Computed values

* ZrTiO4 (space group P-4m2): DFT-r2SCAN (remark: doubtful: it includes the strain energy of another functional's geometry) formation energy -3.44 eV/atom; vs measured: ZrTiO4 (Pbcn): formation enthalpy = -2024.1 kJ/mol, or -3.4964 eV/atom (298 K)
* HfSnO4 (space group Cmmm): DFT (LDA) formation energy -3.00 eV/atom
* Zn<sub>4</sub>CBr<sub>4</sub> (space group I4/mmm, No. 139): DFT (LDA) (remark: doubtful: it includes the strain energy of another functional's geometry) formation energy -0.09 eV/atom
* InAl7P8 (space group R3m): PET-MAD-S 1.6 (machine-learned potential) formation energy -0.68 eV/atom
* MnCoFe<sub>6</sub> (space group R-3m, No. 166): MACE-MPA-0 (machine-learned potential) formation energy 0.03 eV/atom
* Sc3GaAlN5 (space group I4mm): DFT-PBEsol formation energy -1.46 eV/atom
* HfTaSi (space group Pnma, No. 62): PW91 (remark: doubtful: it includes the strain energy of another functional's geometry) formation energy -0.66 eV/atom
* Ga3Al2P5 (space group R3m): PBE+D3(BJ) (remark: doubtful: it includes the strain energy of another functional's geometry) formation energy -0.47 eV/atom
* Zn<sub>4</sub>SSe<sub>2</sub>Te (space group Pm, No. 6): AM05 (remark: doubtful: it includes the strain energy of another functional's geometry) formation energy -0.57 eV/atom
* KLi<sub>2</sub>CuO<sub>2</sub> (space group I4mm, No. 107): AM05 formation energy -1.30 eV/atom
* paraelectric PbBi<sub>2</sub>Nb<sub>2</sub>O<sub>9</sub>: MACE-MPA-0+D3(BJ) (machine-learned potential) formation energy -2.11 eV/atom
* Cd4SSeTe2 (space group Pm): rSCAN (remark: doubtful: it includes the strain energy of another functional's geometry) formation energy -0.49 eV/atom
* Sn9Pb3O16 (space group C222): MACE-MPA-0 (machine-learned potential) formation energy -1.36 eV/atom
* PbSiC<sub>2</sub> (space group P6<sub>3</sub>mc, No. 186): DFT-r2SCAN (remark: doubtful: it includes the strain energy of another functional's geometry) formation energy 0.75 eV/atom
* Sc4In3N7 (space group Cm): DFT-PBEsol formation energy -1.09 eV/atom
* MgY<sub>2</sub>O<sub>4</sub> (space group I4/mmm, No. 139): DFT (LDA) (remark: doubtful: it includes the strain energy of another functional's geometry) formation energy -3.56 eV/atom